DFT results

HSE06 gives substitutional Ti on the Se site (Ti(Se)) (site 2 of 2) in beta-SeO2 in Pmc2_1, orthorhombic (1 in every 8 substituted) (remark: doubtful: it includes the strain energy of another functional's geometry) a ΔE_sub of -6.70 eV.
r²SCAN gives substitutional Fe on the Au site (Fe(Au)) in Nb3Au2 in I4/mmm, tetragonal (1 in every 10 substituted) a density of states within about 0.4 eV of the Fermi energy of 0.668 states/eV per atom, a DOS spin polarization near EF of -6.42 %, a cell spin magnetic moment of 2.506 μB and a maximum site-projected spin moment of 2.837 μB.